Calculated properties

When B1-phase ZnO with Mn occupying 8.33% of cation sites (0 GPa, Zn₄₄Mn₄O₄₈ quasirandom supercell, single configuration) is calculated with LDA (remark: not checked against measurements), the a-axis lattice constant is 4.224 Å. We ran r2SCAN on AlAs (F-43m) (at a fixed hydrostatic pressure of −2 GPa) and found that its cell parameter a is 5.728 Å. Measurements on AlAs (cubic, F-43m) at ambient pressure find a = 5.66 Å (single crystal, 300 K). When layered hexagonal (held flat) Al0.75Sc0.25N with Ti on 8.33% of the cation sites and C on 8.33% of the anion sites (stress-free, one quasi-random Al32Sc12Ti4C4N44 cell) is calculated with r2SCAN (remark: not checked against measurements), the a-axis lattice constant is 3.421 Å and the c-axis lattice parameter is 4.294 Å. When Cr-doped layered hexagonal GaN (8.33% of cation sites, layers held flat) (0 GPa, Ga₄₄Cr₄N₄₈ quasirandom supercell, single configuration) is calculated with PBEsol (remark: not checked against measurements), the a-axis lattice constant is 3.326 Å and the c-axis lattice parameter is 4.638 Å. We ran PBEsol on ZB ZnO containing 8.33% sodium and 8.33% yttrium (cation basis) (0 GPa, Zn₄₀Na₄Y₄O₄₈ quasirandom supercell, single configuration) (remark: not checked against measurements) and found that its a-axis lattice constant is 4.629 Å. We ran PBEsol on vacancy-compensated La-doped Pca2₁ HfO₂, La on 6.25% of cation sites and vacancies on 1.56% of O sites ((111) film, +3% biaxial strain, one Hf₃₀La₂O₆₃ SQS) (remark: not checked against measurements) and found that its a-axis lattice constant is 5.326 Å, its lattice parameter b is 5.115 Å and its c-axis lattice parameter is 5.129 Å. When wz-Al₀.₆₇Sc₀.₃₃N:Mg,Si with 2.08% Mg and 2.08% Si as percentages of all cation sites (0 GPa, Al₃₀Sc₁₆SiMgN₄₈ quasirandom supercell, single configuration) is calculated with LDA (remark: not checked against measurements), the a-axis lattice constant is 3.245 Å and the c-axis lattice parameter is 4.927 Å. When zinc blende ZnO with Se on 8.33% of the anion sites (stress-free, Zn48O44Se4 cell) is calculated with r2SCAN+rVV10 (remark: not checked against measurements), the a-axis lattice constant is 4.622 Å. When Ga-doped rocksalt ZnO with Ga on 4.17% of cation sites and charge-compensating cation vacancies on 2.08% (0 GPa, Zn₄₅Ga₂O₄₈ quasirandom supercell, single configuration) is calculated with r2SCAN+rVV10, the a-axis lattice constant is 4.249 Å. When a rutile cell of 16 TiO₂ formula units with 1 Ti replaced with Nd and 1 H inserted interstitially (most stable of the configurations tested, unstressed P1 structure, axes as in ideal rutile with a ≤ b) is calculated with PBEsol (remark: not checked against measurements; the rutile cell is partly reconstructed; the rutile cell can't hold a distortion that may lower it), the a-axis lattice constant is 4.595 Å, the b is 4.672 Å, the c-axis lattice constant is 3.000 Å, the Vf.u. is 32.19 Å3 and the largest deviation of α, β or γ from 90° is 1.0 degrees. When ZB Al₀.₆₇Sc₀.₃₃N containing 4.17% zinc and 4.17% silicon (cation basis) (0 GPa, Al₂₈Sc₁₆Si₂Zn₂N₄₈ quasirandom supercell, single configuration) is calculated with r2SCAN (remark: not checked against measurements), the a-axis lattice constant is 4.536 Å. We ran PBEsol on anatase TiO2 with 1 Bi for Ti and 1 interstitial H in 16 formula units (lowest arrangement found, stress-free, space group Pm, the ideal anatase cell's axes a ≤ b) (remark: not checked against measurements) and found that its a-axis lattice constant is 3.772 Å, its b is 3.798 Å, its c-axis lattice constant is 9.914 Å, its Vf.u. is 35.51 Å3 and its largest deviation of α, β or γ from 90° is 0.4 degrees.